Simulation summary

β-MnNi, Hf_Ni, 1 of 16 replaced / r²SCAN+rVV10 (remark: doubtful: it includes the strain energy of another functional's geometry) / energy of substitution 1.61 eV
Pb4Se2SnTe3 (space group C2/m), Bi_Te (site 2 of 2), 1 of 9 replaced / LDA (remark: doubtful: it includes the strain energy of another functional's geometry) / energy of substitution 1.52 eV
Ag3Cu2 (space group P4/mmm), Pd substituting for Ag (next to 12 Ag), 1 in 24 / PBEsol / energy of substitution -0.21 eV
Cr3Si-type Nb3Rh, Co_Nb, 1 of 24 replaced / r2SCAN / energy of substitution 1.10 eV
Ti3IrCo2 (space group P4/mmm), Mn substituting for Co, 1 in 8 / r2SCAN (remark: doubtful) / energy of substitution 0.26 eV
Sc3S4 (space group P-1), Te substituting for S (5-fold site), 1 in 16 / r2SCAN / energy of substitution 2.00 eV
MAX-phase AlNTi2, P_N, 1 of 8 replaced / r²SCAN+rVV10 / energy of substitution 3.71 eV
β-GaS (space group P63/mmc), Sb_S, 1 of 16 replaced / LDA (remark: doubtful: it includes the strain energy of another functional's geometry) / energy of substitution 2.64 eV
rhombohedral perovskite CuLaO3, Hf_Cu, 1 of 8 replaced / PBEsol / energy of substitution -7.85 eV
cooperite (PtS), N_S, doped at 1 in 16, biaxially strained by +1.5% in the (001) plane / MACE-MPA-0 (machine-learned potential) / energy of substitution 3.10 eV
Cr5CuSe8 (space group I-4m2), Co_Cr (4-fold site), 1 of 10 replaced / LDA (remark: doubtful: it includes the strain energy of another functional's geometry) / energy of substitution 0.67 eV
Cu2In2S5Zn (space group P1), Si_In (site 1 of 2), 1 of 8 replaced / r²SCAN+D3(BJ)-ATM+SOC / energy of substitution 1.51 eV
La2Sc3 (space group R-3m), Lu_Sc (next to 3 La and 9 Sc), 1 of 21 replaced / r2SCAN / energy of substitution -0.04 eV
AsGaInSb (space group P2221), Bi_Sb, 1 of 8 replaced / LDA (remark: doubtful: it includes the strain energy of another functional's geometry) / energy of substitution 0.37 eV
V2Ru3Ir3 (space group P-6m2), Cu substituting for Ir, 1 in 9 / PET-OMAD-S (machine-learned potential) / energy of substitution 1.18 eV
Ga2GeRh2 (space group P-3m1), Pb_Ga, 1 of 12 replaced / r²SCAN+SOC (remark: doubtful: it includes the strain energy of another functional's geometry) / energy of substitution 1.05 eV